Calculated properties

formula & space group & case & method & remark & result \\
\hline
α-quartz GeO2 & P3121 & Si on Ge's site next to Y on Ge's site, charge 0, spin 1/2, about C1 symmetry, nucleus: Ge with 4 O at 1.70 to 1.77 Å, 4.04 Å from the atom with the most spin & HSE06 & a lower, rearranged state exists & C$_Q$(⁷³Ge) 32.5 MHz; asymmetry parameter η 0.55; integrated spin magnetization in the atom's Voronoi volume 0.000 electrons; d contribution to the site's PAW-sphere spin magnetisation 0.001 electrons \\
tin substituting for germanium in a free-standing black-phosphorus-like puckered GeS monolayer & - & - & HSE06 & such sites, shapes and spins missed their lab check & Bader charge on Sn (q = -1) 0.87 e \\
Al$_3$Ru$_2$ & I4/mmm, No. 139 & point defect Y$_\text{Ru}$ & PBEsol on r²SCAN geometries & not checked against measurements & dissolution energy of Y with elemental bulk Y and Ru as reference states 2.47 eV \\
amorphous In-Zn oxide (In:Zn = 1:2) & - & O atom (neighbours Zn at 1.93 Å (which has 4 O), In at 2.06 Å (5 O), In at 2.14 Å (6 O); 3.21 Å from the defect) at an O vacancy holding one H (charge +1; as H on metal; the missing O was bonded to 3 Zn; nearest metals Zn at 1.7 Å, Zn at 1.8 Å, Zn at 2.7 Å, Zn at 2.9 Å and Zn at 3.2 Å) & r2SCAN & not checked against measurements; a learned potential made the glass; without the cell's charged background, about 0.2 eV higher per unit of positive charge; with the core hole its sign may differ & initial-state O 1s core-level shift (CLS) from the mean O binding energy in the defect-free film -0.92 eV; initial-state contribution to the O 1s binding energy shift, referenced to the same atom with no defect present -0.50 eV \\
structurally amorphous Ru$_{60}$W$_{15}$C$_{25}$ & - & static configuration from a melt quench & LDA + Kubo-Greenwood on PBEsol geometries & the same calculation in r2SCAN missed its lab check on glasses; some light atoms bonded to each other; a learned potential made the glass & ρ$_{res}$ 130 μΩ·cm \\
a-InGaZnO$_4$ (cooling rate 3 K/ps) & - & Ga atom (bonded to 5 O; 3.99 Å from the defect) at an O vacancy with one H 2.3 Å away (charge -1; as H on metal; the missing O was bonded to 2 In and 1 Ga; the metals nearest to the vacant site are Ga at 1.4 Å, In at 1.8 Å, In at 2.2 Å, Ga at 3.3 Å and Zn at 3.5 Å) & r2SCAN & not checked against measurements; a learned potential made the glass; metals trap two of the electrons, and in HSE06 such forms are almost never as stable as charge +1; without the cell's charged background, about 0.2 eV higher per unit of positive charge; with the core hole its sign may differ & initial-state Ga 1s core-level shift (CLS) from the mean Ga binding energy in the defect-free film -0.14 eV; initial-state contribution to the Ga 1s binding energy shift, referenced to the same atom with no defect present -0.46 eV \\
1L h-BN & - & reaction H2O → OH* + H* (dissociative adsorption), 1.35 nm² supercell & r²SCAN+rVV10 & - & highest occupied orbital energy E$_{HOMO}$ of the unreacted slab (vacuum level at zero) -6.42 eV; lowest unoccupied eigenvalue of the slab prior to the step (E$_{vac}$ = 0) -0.83 eV; outward dipole moment of the cell at the transition state relative to the unreacted surface 0.05 e Å \\
Sc–O bond cleavage by F⁻ in the scandium silicate cluster model Sc(OH)$_2$(H$_2$O)-OSi(OH)$_3$ in aqueous solution & - & 3 added explicit waters, c(etchant) = 1 mol/L, via initial addition of the new group to the metal & ωB97M-V/SMD//B3LYP-D4 & this method missed its lab check; the metal has fewer neighbors than in many solids, so may react far more easily than its film; the metal may hold too few waters; ωB97M-V's barriers on metals are below measured ones; forms with a further bridge, which can be much lower, were left out & gas-phase electronic contribution to the activation free energy at 25 °C 12.0 kJ mol⁻¹; solvation part of ΔG$_{act}$ (continuum model, T = 25 °C) 28.0 kJ mol⁻¹; zero-point component ΔE$_{ZPE}$ of the Gibbs activation energy at 25 °C -0.9 kJ mol⁻¹; finite-temperature enthalpy correction to the Gibbs free energy barrier (without ZPVE) at 25 °C -5.7 kJ mol⁻¹; −TΔS‡ at 25 °C 13.2 kJ mol⁻¹ \\
AlI$_3$ adsorbed on (110)-oriented, Al/Co-terminated CoAl after prior adsorption of 6.6 Cl atoms per nm² & - & surface cell area 0.91 nm² & r²SCAN+rVV10//rev-vdW-DF2 & the same calculation in rev-vdW-DF2 missed its lab check on clean surfaces; the energy of spin polarization is rev-vdW-DF2's; the layer rearranges into a higher form than its reference, and a lower one may exist; the slab's lower magnetic state isn't used & chemisorption or physisorption energy (negative if bound) -1.71 eV \\
Mo & Im-3m & I trapped at a vacancy, I next to 14 Mo & PBEsol on rescaled r²SCAN geometries & not checked against measurements; the small cell strains the interstitial, raising its energy & binding energy of interstitial iodine to the vacancy excluding ZPE (positive for attraction) 10.51 eV; trapping energy of interstitial iodine at the vacancy (positive if trapping is favourable, including r2SCAN zero-point energy) 10.53 eV \\
the reaction SiCl4* → SiCl3* + Cl* on Ni/Si-terminated NiSi(111) precovered with 1.7 CH2CHCH2 per nm² & - & 1.16 nm² cell & RPBE//rev-vdW-DF2 & DFT didn't follow the whole path; the reactant is unbound in this method, so this means little & reaction barrier measured from the adsorbed reactant 0.84 eV \\
wurtzite zinc oxide & P6$_3$mc, No. 186 & point defect Mo$_\text{Zn}$, charge +2, spin 1, about C3v symmetry, nucleus: Zn with 4 O at 1.96 to 2.03 Å, 3.45 Å from the atom with the most spin, mean of 3 alike & DD-PBE0 on HSE06 geometries & - & C$_Q$(⁶⁷Zn) 7.76 MHz; integrated spin magnetization in the atom's Voronoi volume 0.005 electrons \\
rutile-TiO$_2$(110), adsorbate-free & - & reaction ZnEt2 → ZnEt* + Et* (dissociative adsorption), 1.15 nm² surface cell & r²SCAN+rVV10 & sensitive to the slab's thickness & net Bader charge of the reacting Ti atom at the saddle point 2.30 e; net Bader charge of the reacting O atom at the saddle point -1.16 e; net Bader charge of the reacting Zn atom at the saddle point 0.91 e; net Bader charge of the reacting C atom at the saddle point -0.51 e \\
the aqueous cleavage of the Sn-O bond of Sn(OH)3-OSn(OH)3 (a cluster model of SnO2) by HF2⁻ & - & 2 further explicit waters, etchant at 1 mol/L, a path on which the metal first binds the new group & PBE0-D3(BJ)/SMD//B3LYP-D4 & this method missed its lab check; the metal has fewer neighbors than in many solids, so may react far more easily than its film; the metal may hold too few waters; ωB97M-V's barriers on metals are below measured ones; forms with a further bridge, which can be much lower, were left out & overall free-energy barrier ΔG‡ (25 °C, largest climb from the reactants or any earlier minimum) 51.6 kJ mol⁻¹; decadic logarithm of the Eyring–Polanyi rate per bond in s⁻¹ at 25 °C with etchant at 1 mol dm⁻³ 3.8 \\
amorphous In-Ga-Zn oxide (In:Ga:Zn = 10:1:1) & - & O atom (bonded to 2 In and 1 Ga; 2.02 Å from the defect) at interstitial H (charge -1; as a hydroxyl; nearest metals Ga at 2.7 Å, Zn at 2.7 Å, In at 2.8 Å, In at 3.0 Å and In at 3.2 Å) & LAK on r²SCAN geometries & such values missed their lab check; a learned potential made the glass; it may ionize in a larger cell; metals trap two of the electrons, and in HSE06 such forms are almost never as stable as charge +1; includes a lasting rearrangement of the glass & C_Q (e²qQ/h) of ¹⁷O 3.63 MHz \\
interstitial carbon near the interface between nitrided SiO$_2$ and 4H-SiC(11-20) & - & 2.3 Å into the 4H-SiC from interface 2, bonded to 1 C + 1 N + 1 Si at charge +2, bonded to 4 Si at charge -1 & HSE06 & one site in one model; the defect moves or rebonds away from this site; this method missed its lab check; includes rebonding & E$_{opt}$(+1 → 0) above E$_V$ of 4H-SiC 1.82 eV; structural relaxation energy after vertical charging, q = +1 to q = 0 0.72 eV; E$_{opt}$(0 → +1) above E$_V$ of 4H-SiC 0.28 eV; structural relaxation energy after vertical charging, q = 0 to q = +1 0.82 eV; ΔQ (+1/0) 6.6 amu^½ Å \\
the reaction CH2CCHCO* → CHCCHCO* + H* on Al/Ru-terminated RuAl(110) & - & - & harmonic transition-state theory on optB88-vdW//rev-vdW-DF2 & the same calculation in rev-vdW-DF2 missed its lab check on barriers & log10 k$_f$(200 °C) in s⁻¹ 12.5; log10 k$_f$(300 °C) in s⁻¹ 12.7; log10 k$_f$(400 °C) in s⁻¹ 12.7; log10(k$_{rev}$/s⁻¹) at 300 °C, per site at unit coverages 6.8 \\
the reaction 3 Mo((CH3)3CN)2(N(CH3)2)2(g) + SiHCl3(g) → Mo3Si(s) + 6 CH3C(CH2)CH3(g) + 6 CH3NCH2(g) + 5 H2(g) + 3 N2(g) + 3 HCl(g) & - & - & ωB97M-V with measured sublimation enthalpies and rev-vdW-DF2's formation energy of the solid & this method missed its lab check & ΔH_298K for the reaction 6.04 eV \\
OH- and NH-covered beta-phase Si$_3$N$_4$(0001) (6.0 and 6.0 per nm², respectively) & - & Si atom (bonded to 3 Cl and Si) of intact adsorbed Si2Cl6, coverage = 0.67/nm2 & PBEsol ΔSCF on r²SCAN+rVV10 geometries & its lab check passed, but had no case like this; the surface is metastable, as it has a lower form; partly dissociated, with a bond stretched by over 18%; a bond of the surface opens & Si 2p3/2 binding energy (referenced to the vacuum level of the adsorbate-free surface, calibrated to one measured line) 107.97 eV; Si 2p3/2 relative binding energy (substrate line set to zero) 1.04 eV \\
zinc-blende ZnSe & F-43m, No. 216 & point defect Se$_\text{Zn}$, charge 0, atom: Se with 3 Zn at 2.37 to 2.38 Å, 3.3 Å from the defect & r2SCAN & - & Se Bader charge q (ground state) -0.77 e; defect-induced change in the Bader charge on selenium 0.03 e \\
neutral THF loss from gaseous Co(CO)$_2$(NO)(thf) upon electron attachment to give Co(CO)$_2$(NO)⁻ & - & thf: tetrahydrofuran & ωB97M-V//ωB97X-D3(BJ) & not checked against measurements; spin-contaminated & thermodynamic threshold energy at 0 K -0.80 eV \\
zinc-blende Si$_{0.5}$Ge$_{0.5}$ & - & v$_\text{Si}$-C$_\text{Si}$, an ordered alloy, charge -1, Cs symmetry, local vibrational mode: the 3rd highest of 3 & PBEsol at r²SCAN's lattice & the ground state's spin is unsure; the cell may be too small & harmonic frequency calculated in the 64-atom host supercell with one k-point 499 cm-1 \\
indium zinc oxide (amorphous, 5 In per 1 Zn) & - & O atom (bonded to 3 In and 1 Zn; 2.76 Å from the defect) at interstitial H (charge +1; as a hydroxyl; nearest metals Zn at 2.4 Å, In at 2.6 Å, In at 2.7 Å, In at 2.8 Å and Zn at 2.8 Å) & HSE06 on r²SCAN geometries & such values missed their lab check; a learned potential made the glass & C_Q (e²qQ/h) of ¹⁷O 3.24 MHz \\
the gas-phase protolysis SnCl3I + HI → SnCl2I2 + HCl & - & - & CCSD(T)//ωB97X-D3(BJ) & - & H(products) − H(reactants) at 298 K -24.2 kJ mol⁻¹ \\
lone cesium adatom on suspended monolayer 1H-MoSe$_2$ with one Mo and three of its coordinating Se atoms missing, cut from the upper surface & - & - & r²SCAN+rVV10 & this method missed its lab check & E$_{ads}$ at the most favorable site, referenced to the isolated atom, positive for binding 3.06 eV; energy at the top of the pass-through barrier, relative to the atom far from the sheet 1.06 eV; E$_f$ at the lowest-energy site (μ_Cs = bulk Cs) -2.29 eV; energy relative to bulk Cs at the transition state for passing through 1.83 eV; most favorable site energy, adatom on the perfect sheet as reference -1.23 eV; ΔE$_{TS}$ for passing through the sheet (ref. adatom on pristine sheet) 2.89 eV \\
amorphous In-Ga-Zn oxide (In:Ga:Zn = 3:1:2) & - & H atom (neighbours In at 1.81 Å (which has 4 O), In at 2.16 Å (4 O); nearest O at 2.49 and 2.81 Å) at an O vacancy holding one H (charge -1; as H on metal; the missing O was bonded to 3 In; nearest metals In at 1.9 Å, In at 2.2 Å, In at 2.2 Å, Zn at 3.5 Å and Zn at 3.5 Å) & r2SCAN & such values missed their lab check, which had only other elements; a learned potential made the glass; it may ionize in a larger cell; metals trap two of the electrons, and in HSE06 such forms are almost never as stable as charge +1; includes a lasting rearrangement of the glass & ²H quadrupolar coupling constant (C_Q) 0.063 MHz; electric field gradient asymmetry parameter 0.01 \\
TaN(001)/a-Al$_2$O$_3$/TaN(001) stack with 4.8 extra O atoms per nm² & - & Al atom (bonded to 5 O at 1.90 to 1.97 Å and 1 F at 1.91 Å; bonded to the added F; 4.0 Å into the amorphous Al2O3 from the electrode's outer plane) at F on O's site (2.1 Å into the amorphous Al2O3 from the electrode's outer plane) in a stack & LAK ΔSCF on r²SCAN geometries & atoms' shifts narrowly missed their lab check; one small model of the interface; the stack has a lower, rebuilt form; the shift's zero is unsure by a few tenths of an eV; the frozen core made Al's shifts 12% off in test molecules & Al 2p core-level shift relative to the mean binding energy 3 to 5.5 Å from the metal in defect-free amorphous Al$_2$O$_3$ 0.78 eV \\
thermal ALD of TiSi2 on Si/Ti-terminated C54-TiSi2(131) (axes a < b < c) from TiBr4, then SiH3N(CH3)2 & - & doses: 10 Pa for 2 s then 100 Pa for 10 s, with 5 s purges & a mean-field microkinetic model on RPBE//rev-vdW-DF2 (worse than guessing on published processes) & this model missed its lab check; saturation is unsure, as dense layers rebuild the surface; etching; that may be false, as this functional puts deposition too far uphill; etching may be this functional's error & net Si loading per cycle at T = 400 °C -2.0 atoms/nm²; net Ti loading per cycle at T = 400 °C -1.0 atoms/nm² \\
indium gallium oxide (amorphous, 1 In per 5 Ga) & - & O atom (bonded to 1 In and 2 Ga; 3.89 Å from the defect) at interstitial H (charge +1; as a hydroxyl; nearest metals Ga at 2.4 Å, Ga at 2.6 Å, Ga at 2.7 Å, In at 2.8 Å and In at 2.9 Å) & LAK on r²SCAN geometries & such values missed their lab check; a learned potential made the glass & C_Q (e²qQ/h) of ¹⁷O 5.60 MHz \\
Os (osmium) & P6$_3$/mmc, No. 194 & bound vacancy–nitrogen pair, N coordinated by 3 Os, vacancy formation energy included, N from NH$_3$ releasing H$_2$ & RPBE on rescaled r²SCAN geometries & not checked against measurements & dissolution energy neglecting zero-point vibrations 5.33 eV; dissolution energy with r2SCAN zero-point correction 4.92 eV \\
hydroxylated monoclinic ZrO$_2$(-111) surface bearing 4.5 bridging OH per nm² & - & reaction O-AlMe(OiPr)* + H2O → O-Al(OH)(OiPr)* + CH4 (co-reactant's ligand exchange; following O-H* + AlMe2(OiPr) → O-AlMe(OiPr)* + CH4; the grafted Al is bonded to two O of the surface), 1.33 nm² supercell & rev-vdW-DF2//r²SCAN+rVV10 & r2SCAN+rVV10 missed its lab check on barriers; a higher saddle may lie on the way; the barrier may be largely the molecule's release from another site & activation energy E$_a$ measured from the adsorbed state 1.29 eV; ΔE$_{TS}$ (vs. separated reactants) 0.16 eV; activation barrier for the reverse reaction, starting from the adsorbed products 1.78 eV \\
gas-phase reaction MoO2Br2 + Si(NH2)4 → MoO2(NH2)Br + SiBr(NH2)3 & - & second reactant: a molecular model of an amino group; surface modeled: silicon nitride & transition-state theory with Eckart tunneling on r²SCAN-D4//ωB97X-D3(BJ) (ωB97X-V for some structures) & not checked against measurements; the pair has a much lower bound form, so the molecule may stay on the site instead; another of the model's groups binds in the highest saddle, which may lie too low; a lower saddle may exist; overstated, as the saddle lies below the reactants & log10 k at 100 °C (high-pressure limit, k in cm³ molecule⁻¹ s⁻¹) -16.9; log10 k at 200 °C (high-pressure limit, k in cm³ molecule⁻¹ s⁻¹) -16.9; log10 k at 300 °C (high-pressure limit, k in cm³ molecule⁻¹ s⁻¹) -16.8; log10 k at 400 °C (high-pressure limit, k in cm³ molecule⁻¹ s⁻¹) -16.8 \\